DFT results

[DFT-PBEsol] TaTi3O8 (space group Pmmm): electronic density of states near the Fermi level (within about 0.4 eV) = 0.480 states/eV per atom
[HSE06@PBE] Ge2N2O (space group Cmc21), (010) surface, 5.8 Å film: electron affinity (EA) = 4.65 eV
[vdW-DF-C09] ScNbS2Se2 (space group C2/m), ultrathin sheet, number of layers: 1: electronic density of states near the Fermi level (within about 0.2 eV) = 0.171 states/eV per atom
[MEAM (force field)] MnFeCo (space group I4mm): bulk elastic modulus = 179 GPa
[HSEsol] ScIn2AlN4, (010) thin film, thickness ≈ 8 Å, indices referred to the ordered cell, P substituted for the outermost N: calculated minimum vertical band gap = 2.116 eV
[WC] HfZrO4(001) (space group P21), 15.6 Å thick: electron affinity (EA) = 0.85 eV
[DFT-r2SCAN] MgCdZn2S4 (space group Cm), (010) surface, 3.9 Å film: average nearest-neighbour interatomic distance = 2.293 angstrom, z_max − z_min of the slab's atomic positions = 2.837 angstrom, shortest interatomic distance = 2.247 angstrom
[EAM (force field)] Ta2W3Mo(010) (space group Cmm2), 9.1 Å thick: surface formation energy = 2.28 J/m²